Calculated properties

r2SCAN50 gives In<sub>2</sub>GaSe<sub>2</sub>S (space group No. 156) (1.5 GPa) a calculated minimum direct band gap of 3.520 eV.

HSE06+D3 predicts that W2MoSe4Te2 (space group P3m1) (+1.5% biaxial strain in the (0001) plane, other dimensions held) has a calculated minimum direct band gap of 1.174 eV, a total energy per atom referenced to zero strain of 6.409 meV atom⁻¹ and a mean in-plane stress σ<sub>∥</sub> (positive = tensile) of 3.078 GPa.

r²SCAN gives ZrPd<sub>8</sub> (space group No. 139) (4 GPa) a relative volume variation of -2.053 %.

GGA-PBEsol gives Sr2RhCoSi2 (space group P-4m2) (+2.4% biaxial strain in the (001) plane) an atomic volume of 23.0 Å^3/atom.